Calculated properties

| Compound | Symmetry | System | Functional | Remark | Result | experiment |
|---|---|---|---|---|---|---|
| Ta$_{2}$WB$_{6}$ | R$\bar{3}$m | - | PET-OMat-S (machine-learned potential) | - | average volume per atom 9.1 Å3/atom | - |
| Fe$_{5}$Pb | P$\bar{3}$m1 | - | PBEsol | - | electronic DOS in a window of about ±0.2 eV centered on the Fermi energy 0.678 states/eV per atom; degree of spin polarisation around E$_{F}$ -21.74 %; largest local magnetic moment (spin contribution) 2.456 μ_B | - |
| TaNb$_{2}$MoC$_{4}$ | P$\bar{1}$ | P$\bar{1}$ ordering | HSE06 | doubtful: it includes the strain energy of another functional's geometry | energy relative to the ordered C2/m structure -10.21 meV/atom | - |
| orthorhombic LaInO3 | Pnma | +2.4% biaxial strain in the (001) plane, other dimensions held | r2SCAN | - | average nearest-neighbor distance ⟨d$_{NN}$⟩ 2.238 Å; min. La–1NN distance 2.396 Å; maximum distance from La to its first-shell neighbors 3.046 Å | - |
| Cr$_{2}$TaMoC$_{4}$ | P2/m | - | r2SCAN | - | net magnetic moment μ 0.50 Bohr magnetons per atom | - |
| Mn5CoIn6 | Immm | - | SevenNet-0 (machine-learned potential) | - | formation energy per atom 0.13 eV atom⁻¹ | - |
| Co$_{4}$AgIr | P4/mmm | - | optB88-vdW | - | electronic DOS in a window of about ±0.2 eV centered on the Fermi energy 1.319 states/eV per atom; degree of spin polarisation around E$_{F}$ -36.02 %; largest local magnetic moment (spin contribution) 1.674 μ_B | - |
| C15 ZrFe$_{2}$ | - | -1% (001) biaxial strain | PBEsol | - | crystal density 8.218 g/cm^3; average nearest-neighbor distance ⟨d$_{NN}$⟩ 2.563 Å; min. Fe–1NN distance 2.421 Å; maximum distance from Fe to its first-shell neighbors 2.447 Å; relative change in the (001) interplanar spacing 1.081 % | unstrained ZrFe2 (C15 Laves, Fd-3m): density = 7614 kg/m³, or 7.614 g/cm³ (polycrystal, theoretical density from lattice constant, XRD) |